{"compound": "RbCaBr2F", "space_group": "P4/mmm, #123", "method": "r2SCAN+rVV10", "energy above the convex hull [meV per atom]": 73, "crystal binding energy relative to isolated atoms [eV per atom]": 4.11, "ρ [g cm⁻³]": 3.51}
{"compound": "ScInO3", "space_group": "P63/mmc, #194", "method": "r2SCAN meta-GGA", "elastic modulus c11 [GPa]": 275, "elastic modulus c12 [GPa]": 177, "elastic modulus c13 [GPa]": 96.8, "elastic modulus c33 [GPa]": 262, "elastic modulus c44 [GPa]": 69.9}
{"compound": "La2Ni3RuSb4", "space_group": "P-4m2, #115", "system": "121Sb Mössbauer resonance", "method": "r2SCAN meta-GGA", "average Mössbauer isomer shift (IS) referenced to InSb [mm/s]": 1.29}
{"compound": "C6H14N2", "space_group": "P21/c, #14", "method": "r2SCAN+rVV10", "energy separation between the two highest valence bands [eV]": 0.00}
{"compound": "Bi2FeInO6", "space_group": "R3, #146", "method": "r2SCAN+U", "elastic modulus c11 [GPa]": 197, "elastic modulus c12 [GPa]": 120, "elastic modulus c13 [GPa]": 45.9, "elastic modulus c33 [GPa]": 131, "elastic modulus c44 [GPa]": 35.0, "elastic modulus c14 [GPa]": 18.5}
{"compound": "Ca3SnI8", "space_group": "R-3m, #166", "method": "r2SCAN+rVV10", "density-of-states mass of conduction electrons [m0]": 0.56, "conduction band effective density of states Nc at room temperature [per cm³]": 1.1e+19, "CB1–CB2 separation [eV]": 0.63, "hole effective mass mp* [m0]": 2.2, "effective hole mass for density of states calculations [m0]": 5.1, "valence-band effective DOS at room temperature [per cm³]": 2.9e+20}
{"compound": "AgMo6Se6", "space_group": "C2/m, #12", "method": "r2SCAN+rVV10", "average Bader charge of Ag [e]": 0.37, "average Bader charge of Mo [e]": 0.67, "average Bader charge of Se [e]": -0.73}
{"compound": "Zr2Fe3Sn", "space_group": "P63/mmc, #194", "method": "r2SCAN meta-GGA", "magnetic moment [Bohr magnetons per atom]": 0.79}
{"compound": "Sb2O2(CO3)", "space_group": "Cm, #8", "method": "r2SCAN+rVV10", "number of 5s electrons per antimony atom in filled states": 1.6, "VBM-referenced center of mass of the occupied Sb 5s partial DOS [eV]": -5.77, "number of 5p electrons per antimony atom in filled states": 1.5, "VBM-referenced center of mass of the occupied Sb 5p partial DOS [eV]": -3.66, "number of 2p electrons per carbon atom in filled states": 1.4, "VBM-referenced center of mass of the occupied C 2p partial DOS [eV]": -6.66}
{"compound": "LaAg2SbSe4", "space_group": "Imma, #74", "method": "r2SCAN+rVV10", "volume [Å3/atom]": 24.9}
{"compound": "Sc2IrSi", "space_group": "P21/m, #11", "method": "r2SCAN meta-GGA", "Ir–Si nearest-neighbor distance [Å]": 2.60, "Sc–Ir nearest-neighbor distance [Å]": 2.68}
{"compound": "LaAl8", "space_group": "I4/mmm, #139", "method": "r2SCAN meta-GGA", "small-sphere absorption in water over the 400–700 nm range [μm²/μm³]": 6.8, "small-sphere absorption in water over the 700–1350 nm range [μm²/μm³]": 1.8}
{"compound": "Fe4OF7", "space_group": "Cmc21", "method": "r2SCAN+U", "Fe–O nearest-neighbor distance [Å]": 1.82, "Fe–F nearest-neighbor distance [Å]": 1.98}
{"compound": "C2H5CuO4P", "space_group": "P21/c, #14", "method": "r2SCAN+rVV10", "Curie-Weiss temperature θCW [K]": -0.48}
{"compound": "LaCuTeSe", "space_group": "P21/c", "method": "r2SCAN+rVV10 shifted to the HSE06 gap", "n∞": 3.25, "electronic part of the relative permittivity (εel)": 10.6, "optical constant n at 589 nm": 3.92, "birefringence Δn at long wavelengths": 0.199, "Δn(589 nm)": 0.455, "direct absorption edge (α = 1 μm⁻¹) [eV]": 1.08}
{"compound": "KTl2AuO2", "space_group": "Pnnm", "method": "r2SCAN+rVV10 shifted to the HSE06 gap", "na(589 nm)": 2.60, "refractive index at 589 nm for light polarized along b": 2.76, "refractive index n in the crystallographic c direction at λ = 589 nm": 2.92}